Compound & Space group & System & Theory & Remark & Result \\
\hline
Mg$_{2}$Sc$_{3}$MnS$_{8}$ & R$\bar{3}$m & $\mathrm{Na_{Mg}}$, on 1 of 4 sublattice sites & TM & - & mean density of states in a window of roughly ±0.4 eV centred on E$_{F}$ 0.098 states/eV per atom; spin polarisation in the vicinity of the Fermi level 95.84 %; net spin magnetization integrated over the cell 7 μB; maximum spin magnetic moment on a single atom 3.737 μB \\
tungsten & Im$\bar{3}$m & - & r2SCAN+D3(BJ)-ATM+SOC & - & mean density of states in a window of roughly ±0.4 eV centred on E$_{F}$ 0.395 states/eV per atom \\
InAl4P4Sb & R3m & neutral P vacancy (site 4 of 4), 40-atom cell, from the pure elements & DFT-r2SCAN & doubtful & formation enthalpy 4.0 eV \\
In$_{3}$Te & P4/mmm & (110) surface plane, 13.9 Å thick film & HSE03 & - & work function Φ 4.1 eV \\
Ta$_{2}$WMoSe$_{8}$ & P1 & $\mathrm{As_{Se}}$ (site 7 of 8), on 1 of 16 sublattice sites & rVV10 & - & energy of substitution 1.6 eV \\
chromium gallium carbide & R3m & (11$\bar{2}$0) surface plane, 4.2 Å thick film & DFT-r2SCAN & - & total magnetic moment per atom 0.5 μB per atom \\
Cd$_{4}$Hg$_{3}$SeTe$_{6}$ & P1 & $\mathrm{Sb_{Te}}$ (site 3 of 6), on 1 of 12 sublattice sites & DFT-r2SCAN & - & unit-cell edge length a 4.601 Å; b lattice parameter 10.28 Å; c lattice constant 11.23 Å; average nearest-neighbor distance at the 4-coordinate dopant site 2.754 Å; atomic volume change ΔΩ/Ω$_{0}$ -0.290 % \\
In$_{3}$Ga$_{5}$TeSe$_{7}$ & P3m1 & - & r2SCAN+D3(BJ) & - & unit-cell edge length a 3.884 Å; c lattice constant 33.17 Å \\
RhSn$_{2}$ & - & (101) thin film, thickness: approx. 11 Å & DFT-HSE06 & - & mean density of states in a window of roughly ±0.2 eV centred on E$_{F}$ 0.449 states/eV per atom \\
Ba$_{2}$Ca$_{2}$SbBiS & I4mm & $\mathrm{N_{S}}$, on 1 of 5 sublattice sites & DFT-r2SCAN & - & unit-cell edge length a 5.188 Å; c lattice constant 18.20 Å; average nearest-neighbor distance at the 4-coordinate dopant site 2.356 Å; atomic volume change ΔΩ/Ω$_{0}$ -2.796 % \\
Cu$_{2}$MoCl$_{6}$ & - & ultrathin sheet & WC & - & maximum spin magnetic moment on a single atom 1.726 μB \\
Sr$_{2}$Rh$_{5}$Ge$_{4}$ & Fmmm & - & OFR2 & - & mean density of states in a window of roughly ±0.4 eV centred on E$_{F}$ 0.397 states/eV per atom \\
TaTi$_{6}$Nb$_{5}$Al$_{12}$ & I4mm & - & BEEF-vdW & - & mean density of states in a window of roughly ±0.4 eV centred on E$_{F}$ 0.704 states/eV per atom \\
copper germanium sulfide & Imm2 & $\mathrm{Si_{Ge}}$, on 1 of 5 sublattice sites & DFT-HSE06 & - & energy of substitution -0.8 eV \\
MgCd$_{4}$HgTe$_{6}$ & Cm & $\mathrm{V_{Cd}}^{×}$ (site 3 of 4), pure-element reservoirs, 36-atom supercell & r2SCAN+D3(BJ)-ATM & doubtful: it includes the strain energy of another functional's geometry & formation enthalpy 3.1 eV \\
magnesium metavanadate & C2/c & $\mathrm{Cu_{Mg}}$, on 1 of 4 sublattice sites & PBEsol+U & - & calculated largest gap near E$_{F}$ 1.936 eV; calculated E$_{gap}$ (HOMO-LUMO) 1.936 eV \\
Mn3CrFe3Co4Si5 & R3m & - & DFT-PBEsol & doubtful & total magnetic moment per atom 0.7 μB per atom \\
Ir$_{4}$Rh$_{4}$Ni & - & (110) thin film, around 11 Å in thickness, indices relative to the ordered structure's axes, outermost Ir exchanged for Pt & HISS & - & mean density of states in a window of roughly ±0.2 eV centred on E$_{F}$ 0.811 states/eV per atom \\
Mg$_{2}$Zn$_{2}$STe$_{3}$ & Pm & $\mathrm{V_{Zn}}^{×}$ (site 2 of 2), pure-element reservoirs, 32-atom supercell & PET-OMat-S (machine-learned potential) & - & formation enthalpy 2.5 eV \\
Ni$_{5}$Ga$_{4}$Al & P4/mmm & (110) surface plane, 8.2 Å thick film & vdW-DF2 & doubtful: it includes the strain energy of another functional's geometry & surface energy σ 0.5 J/m2 \\
ScGa5Al2N8 & Cm & - & DFT (LDA) & - & calculated largest gap near E$_{F}$ 2.566 eV; calculated E$_{gap}$ (HOMO-LUMO) 2.566 eV \\
WNi4 & I4/m & (101) surface, 11.9 Å film & DFT (LDA) & doubtful: it includes the strain energy of another functional's geometry & surface energy σ 3.3 J/m2 \\
Hf$_{3}$Cu & P4/mmm & (110) surface plane, 11.0 Å thick film & rev-vdW-DF2 & - & calculated electronic band gap 0.0 eV \\
SrMgPd$_{2}$Ga & I$\bar{4}$m2 & (100) surface plane, 8.4 Å thick film & HISS+SOC & - & work function Φ 3.6 eV \\
cubic zirconium vanadate & Pa$\bar{3}$ & $\mathrm{Pt_{Zr}}$, on 1 of 4 sublattice sites & DFT-r2SCAN & - & unit-cell edge length a 8.822 Å; average nearest-neighbor distance at the 6-coordinate dopant site 1.957 Å; atomic volume change ΔΩ/Ω$_{0}$ -3.066 % \\
Sc$_{5}$GeSe$_{5}$ & P$\bar{1}$ & $\mathrm{Ge_{Sc}}^{×}$ (site 3 of 3), pure-element reservoirs, 33-atom supercell & DFT-r2SCAN & - & formation enthalpy 4.0 eV \\
MgSnSi$_{2}$O$_{7}$ & C2 & $\mathrm{Ga_{Si}}$, on 1 of 6 sublattice sites & vdW-DF2 & - & net spin magnetization integrated over the cell 1 μB; maximum spin magnetic moment on a single atom 0.173 μB \\
Ta$_{4}$GaAlC$_{2}$ & P$\bar{6}$m2 & $\mathrm{P_{C}}$, on 1 of 8 sublattice sites & HISS & - & mean density of states in a window of roughly ±0.4 eV centred on E$_{F}$ 0.295 states/eV per atom \\
CaMgScIn & F$\bar{4}$3m & $\mathrm{Zr_{Sc}}$, on 1 of 8 sublattice sites & DFT-PBEsol & - & mean density of states in a window of roughly ±0.4 eV centred on E$_{F}$ 0.702 states/eV per atom \\
Ag$_{5}$Se$_{4}$ & I4/m & $\mathrm{Sb_{Ag}}$ (6-fold site), on 1 of 15 sublattice sites & DFT-HSE06 & - & mean density of states in a window of roughly ±0.4 eV centred on E$_{F}$ 0.258 states/eV per atom \\
ZrS$_{2}$I$_{2}$ & P$\bar{1}$ & ultrathin sheet, thickness of 2 layers & rVV10 & - & cleavage energy 0.3 J/m2 \\
NiAgAl2 & P4/mmm & Fe substituting for Ni, 1 in 8 & r2SCAN+rVV10 & - & mean density of states in a window of roughly ±0.4 eV centred on E$_{F}$ 0.268 states/eV per atom; spin polarisation in the vicinity of the Fermi level -3.44 %; maximum spin magnetic moment on a single atom 1.688 μB \\